At the DFT (r2SCAN) level, Pt$_2$Co$_5$Ni$_3$ [No. 156] shows a density of states within about 0.2 eV of the Fermi level of 0.968 states/eV per atom, a spin polarisation near the Fermi level of -70.89 % and a largest spin moment on one atom of 2.068 μB.
According to DFT (r2SCAN), Sc$_5$Pt$_4$In [No. 123] (remark: doubtful) has a density of states within about 0.2 eV of the Fermi level of 0.515 states/eV per atom.
At the DFT (r2SCAN) level, Zr$_2$Co$_2$Ni [No. 71] ((001) biaxial strain, ε = +0.8%) shows a density of states within about 0.2 eV of the Fermi level of 1.106 states/eV per atom, an energy relative to the unstrained cell of 1.024 meV/atom and a mean in-plane stress, positive in tension of 1.446 GPa.
According to DFT (r2SCAN), V$_6$CrGe [No. 200] ([001] axis strained by +2.4%, remaining dimensions unchanged) has a density of states within about 0.2 eV of the Fermi level of 0.827 states/eV per atom, an energy relative to the unstrained cell of 7.668 meV/atom and a uniaxial stress, positive in tension of 7.748 GPa.
At the LDA+SOC level, In$_3$BP$_3$As [No. 156] shows a density of states within about 0.2 eV of the Fermi level of 0.056 states/eV per atom.
According to hybrid DFT (HSE06), Au4In3Sn3 [P3m1] (remark: doubtful) has a density of states within about 0.2 eV of the Fermi level of 0.254 states/eV per atom.
According to rev-vdW-DF2, SnVMoS6 [P3m1] (at 1 GPa) has a density of states within about 0.2 eV of the Fermi level of 0.327 states/eV per atom, a spin polarisation near the Fermi level of 33.57 % and a largest spin moment on one atom of 1.043 μB.
According to HSE12s, LiMgAl$_4$ [No. 216] (remark: doubtful) has a density of states within about 0.2 eV of the Fermi level of 0.492 states/eV per atom.
According to DFT (PBEsol), FeIr$_7$ [No. 225] (remark: not the ground state) has a density of states within about 0.2 eV of the Fermi level of 1.085 states/eV per atom, a spin polarisation near the Fermi level of 26.14 % and a largest spin moment on one atom of 2.636 μB.
According to OFR2, ordered W$_{2.5}$Mo$_{0.5}$Ni [No. 115] has a density of states within about 0.2 eV of the Fermi level of 1.065 states/eV per atom.
According to PBEsol+SOC, CaCrCoC2 [I-4m2] has a density of states within about 0.2 eV of the Fermi level of 0.719 states/eV per atom, a largest spin moment on one atom of 0.522 μB and a largest orbital moment on one atom, in size of 0.007 μB.
At the MS1 level, ordered In$_{0.25}$Ga$_{0.75}$Ni [No. 166] shows a density of states within about 0.2 eV of the Fermi level of 0.439 states/eV per atom.
At the vdW-DF3-opt1 level, Ba$_3$BiO [No. 221] ((111) biaxial strain, ε = +1%) shows a density of states within about 0.2 eV of the Fermi level of 0.533 states/eV per atom, an energy relative to the unstrained cell of 1.364 meV/atom and a mean in-plane stress, positive in tension of 0.752 GPa.
According to DFT (r2SCAN), ScIrRu$_2$ [No. 123] has a density of states within about 0.2 eV of the Fermi level of 1.062 states/eV per atom and a mean Fermi velocity of 4.279 10⁵ m/s.
At the DFT (PBEsol) level, Fe$_2$PdMn$_6$ [No. 12] ((001) biaxial strain, ε = +1.6%) (remark: not the ground state; doubtful) shows a density of states within about 0.2 eV of the Fermi level of 1.228 states/eV per atom, a spin polarisation near the Fermi level of 3.83 %, a largest spin moment on one atom of 2.105 μB, an energy relative to the unstrained cell of 6.608 meV/atom and a mean in-plane stress, positive in tension of 5.764 GPa.
At the DFT (PBEsol) level, PdCu$_2$Ag [No. 123] shows a density of states within about 0.2 eV of the Fermi level of 0.289 states/eV per atom, a mean Fermi velocity of 8.246 10⁵ m/s, a shear modulus (Hill average) of 50.52 GPa, a Young's modulus (Hill average) of 137.3 GPa, an elastic constant C11 of 224.2 GPa and an elastic constant C12 of 115.7 GPa.
According to DFT (PBEsol), Ca$_2$Pd$_6$Ga [No. 12] has a density of states within about 0.2 eV of the Fermi level of 0.376 states/eV per atom.
At the MS0 level, Ca$_2$Rh$_3$Zn [No. 166] shows a density of states within about 0.2 eV of the Fermi level of 0.772 states/eV per atom.
According to DFT-LDA, Co2PtNiN [#123] (pressure: 10 GPa) has a density of states within about 0.2 eV of the Fermi level of 1.297 states/eV per atom, a spin polarisation near the Fermi level of -40.89 % and a largest spin moment on one atom of 1.308 μB.
At the optB88-vdW level, Ti3VB4 [Cm] (-0.75% uniaxial strain along [100]) shows a density of states within about 0.2 eV of the Fermi level of 0.503 states/eV per atom.
At the DFT-LDA level, Re5Ni [P4/mmm] shows a density of states within about 0.2 eV of the Fermi level of 1.009 states/eV per atom.
According to DFT (r2SCAN), La3In2Ga [P-3m1] (+1.6% biaxial strain in the (11-20) plane) has a density of states within about 0.2 eV of the Fermi level of 0.481 states/eV per atom, an energy relative to the unstrained cell of 5.031 meV/atom and a mean in-plane stress, positive in tension of 1.617 GPa.
At the LAK level, TaC [No. 189] shows a density of states within about 0.2 eV of the Fermi level of 0.481 states/eV per atom.
At the revTPSS level, Hf$_2$SnS$_4$Te$_2$ [No. 156] shows a density of states within about 0.2 eV of the Fermi level of 0.230 states/eV per atom.